Simulation summary

gas-phase ligand exchange Rh(C2H4)2Cp + Al(CH3)3 → Rh(C2H4)2(CH3) + Al(CH3)2Cp; ωB97X-D3(BJ); Rh-C distance (reacting bond in the first reactant): 2.20 Å; Rh-C Mayer bond order (reacting bond in the first reactant): 1.83; Hirshfeld charge on the Rh in the first reactant: 0.37 e; Al-C distance (reacting bond in the second reactant): 1.96 Å; Al-C Mayer bond order (reacting bond in the second reactant): 1.05; Hirshfeld charge on the Al in the second reactant: 0.59 e
intermediate minimum on the potential energy surface for the gas-phase ligand exchange Rh(CH2CHCH2)3 + BH3 → RhH(CH2CHCH2)2 + BH2CH2CHCH2, singlet state, after bond formation but before bond cleavage; ωB97X-D3(BJ); Rh-C distance (bond that the reaction breaks): 2.30 Å; Rh-C Mayer bond order (bond that the reaction breaks): 0.91; B-H distance (bond that the reaction breaks): 1.33 Å; B-H Mayer bond order (bond that the reaction breaks): 0.51; Rh-H distance (bond that the reaction forms): 1.69 Å; Rh-H Mayer bond order (bond that the reaction forms): 0.41